Simulation summary

Crystal	Space group	Case	Method	Distance from V to its nearest atom (in the bulk, charge 0) [Å]	Löwdin charge of V (in the bulk, charge 0) [e]	Hirshfeld moment of V (in the bulk, charge 0) [μB]	Relaxation volume (in the bulk, charge 0) [Å³]
SiC	P6<sub>3</sub>mc	V on the Si sublattice at the C-terminated core of the Frank partial dislocation of vacancy character, 4H polytype, Burgers vector 1/4[0001], line along ⟨11-20⟩, fault plane (0001), lowest core structure found, one defect per 12.3 Å of line	DFT (r2SCAN)	1.96	1.13	0.92	3.9